First-principles data

Calculations on the (101̄0) facet of Zn₃Au₂Na (P6/mmm, No. 191) with r²SCAN (remark: on the NaZn side of (10−10), next to Zn) yield a r2SCAN dissociative adsorption energy of CH₄ (adjacent fragments) of 0.05 eV.

Calculations on the (110) facet of tetragonal silver indium sulfide with r²SCAN (remark: on (110), nearest to In and S) yield a r2SCAN dissociative adsorption energy of CH₄ (adjacent fragments) of 0.94 eV.

With r²SCAN, we obtain for the (0001) facet of Zn₁₆AuHo₂ (R3m, No. 160) (remark: on the HoZn3 side of (0001), next to Ho and Zn) a r2SCAN dissociative adsorption energy of CH₄ (adjacent fragments) of -0.04 eV.

Calculations on the (101̄0) facet of MAX-phase Hf₂GeC with r²SCAN (remark: on (10−10), C next to Hf, H to C) yield a r2SCAN dissociative adsorption energy of CH₄ (adjacent fragments) of 0.62 eV.

With r²SCAN, we obtain for the (010) facet of CdCu₂GeTe₄ (Pmn2₁, No. 31) (remark: on (010), C next to Cu, H to Cu and Te) a r2SCAN dissociative adsorption energy of CH₄ (adjacent fragments) of 2.26 eV.

Calculations on the (112) surface of LaZn3Si (I4mm) with r²SCAN (remark: on the Si side of (112), C next to La, H to Si) yield a r2SCAN dissociative adsorption energy of CH₄ (adjacent fragments) of 0.99 eV.

Calculations on the (011̄2) facet of Ga₂AgPr (R3̄m, No. 166) with r²SCAN (remark: on (01−12), C next to Pr, H to Ga and Pr) yield a r2SCAN dissociative adsorption energy of CH₄ (adjacent fragments) of 0.36 eV.

With r²SCAN, we obtain for the (100) surface of HfMoAl (Amm2) (remark: on the MoAl2 side of (100), C next to Al and Mo, H to Hf and Mo) a r2SCAN dissociative adsorption energy of CH₄ (adjacent fragments) of -0.11 eV.

With r²SCAN, we obtain for the (0001) surface of PrAuGa2 (R-3m) (remark: on (0001), nearest to Au and Pr) a r2SCAN dissociative adsorption energy of CH₄ (adjacent fragments) of 0.30 eV.

Calculations on the (001) facet of AlGaMn (P4/nmm, No. 129) with r²SCAN (remark: on (001), C next to Al, H to Ga) yield a r2SCAN dissociative adsorption energy of CH₄ (adjacent fragments) of -0.07 eV.

With r²SCAN, we obtain for the (001) facet of IrY₂ (Pnma, No. 62) (remark: on (001), C next to Y, H to Ir) a r2SCAN dissociative adsorption energy of CH₄ (adjacent fragments) of -0.89 eV.

With r²SCAN, we obtain for the (110) facet of B2 cobalt aluminide (Pm3̄m, No. 221) (remark: on (110), next to Al and Co) a r2SCAN dissociative adsorption energy of CH₄ (adjacent fragments) of -0.08 eV.

Calculations on the (10-12) surface of YHgIn (P63mc) with r²SCAN (remark: on the In side of (10−12), C next to In and Y, H to Hg and Y) yield a r2SCAN dissociative adsorption energy of CH₄ (adjacent fragments) of -0.27 eV.

Calculations on the (101) facet of copper diselenide (CuSe₂) (Pnnm, No. 58) with r²SCAN (remark: on (101), C next to Cu, H to Se) yield a r2SCAN dissociative adsorption energy of CH₄ (adjacent fragments) of 1.95 eV.

Calculations on the (310) facet of Ga₂Sc₃Ge₃ (I4cm, No. 108) with r²SCAN (remark: on (310), nearest to Ge and Sc) yield a r2SCAN dissociative adsorption energy of CH₄ (adjacent fragments) of 0.72 eV.

With r²SCAN, we obtain for the (101) facet of MgGd (P4/mmm, No. 123) (remark: on (101), next to Gd and Mg) a r2SCAN dissociative adsorption energy of CH₄ (adjacent fragments) of -0.91 eV.

With r²SCAN, we obtain for the (112̄1) facet of Zn₃Ag₂Pr (P6/mmm, No. 191) (remark: on (11−21), next to Pr and Zn) a r2SCAN dissociative adsorption energy of CH₄ (adjacent fragments) of 0.17 eV.

Calculations on the (111) facet of Ga₂TiMg (P4/mmm, No. 123) with r²SCAN (remark: on (111), C next to Mg and Ti, H to Ga, Mg and Ti) yield a r2SCAN dissociative adsorption energy of CH₄ (adjacent fragments) of 0.00 eV.

With r²SCAN, we obtain for the (110) surface of AgInTe2 (I-42d) (remark: on (110), nearest to In and Te) a r2SCAN dissociative adsorption energy of CH₄ (adjacent fragments) of 1.07 eV.

With r²SCAN, we obtain for the (001) surface of BaOsB (P4/nmm) (remark: on (001), nearest to Ba) a r2SCAN dissociative adsorption energy of CH₄ (adjacent fragments) of -0.87 eV.

Calculations on the (001) facet of RuY₂ (Pnma, No. 62) with r²SCAN (remark: on (001), next to Ru and Y) yield a r2SCAN dissociative adsorption energy of CH₄ (adjacent fragments) of -0.52 eV.

With r²SCAN, we obtain for the (202̄1) facet of Rh₃Ni₃MgP₄ (P6̄m2, No. 187) (remark: on the NiP side of (20−21), next to Ni and Rh) a r2SCAN dissociative adsorption energy of CH₄ (adjacent fragments) of -0.20 eV.

Calculations on the (100) facet of In₄IrMg (I4/mcm, No. 140) with r²SCAN (remark: on (100), C next to Ir and Mg, H to Ir) yield a r2SCAN dissociative adsorption energy of CH₄ (adjacent fragments) of 0.58 eV.

Calculations on the (30-1) surface of Cd2Ge2AsP3 (C2) with r²SCAN (remark: on (30−1), C next to Ge, H to P) yield a r2SCAN dissociative adsorption energy of CH₄ (adjacent fragments) of -0.77 eV.

Calculations on the (131) facet of Al₂Mn₃Ge (Cmmm, No. 65) with r²SCAN (remark: on (131), C next to Al and Mn, H to Mn) yield a r2SCAN dissociative adsorption energy of CH₄ (adjacent fragments) of 0.16 eV.

Calculations on the (011) facet of Sn₂CuCoSc₂ (Pmc2₁, No. 26) with r²SCAN (remark: on the Sc2Sn side of (011), C next to Sc, H to Co and Sc) yield a r2SCAN dissociative adsorption energy of CH₄ (adjacent fragments) of -0.05 eV.

Calculations on the (111) facet of Al₂MnSi (P4₂/mnm, No. 136) with r²SCAN (remark: on (111), C next to Al and Mn, H to Mn) yield a r2SCAN dissociative adsorption energy of CH₄ (adjacent fragments) of -0.07 eV.

With r²SCAN, we obtain for the (010) facet of ZnCu₂SiTe₃S (Cm, No. 8) (remark: on (010), C next to Cu and Zn, H to Cu and Te) a r2SCAN dissociative adsorption energy of CH₄ (adjacent fragments) of 1.11 eV.

With r²SCAN, we obtain for the (110) surface of YZr2N3 (I4/mmm) (remark: on (110), C next to Zr, H to N) a r2SCAN dissociative adsorption energy of CH₄ (adjacent fragments) of 0.42 eV.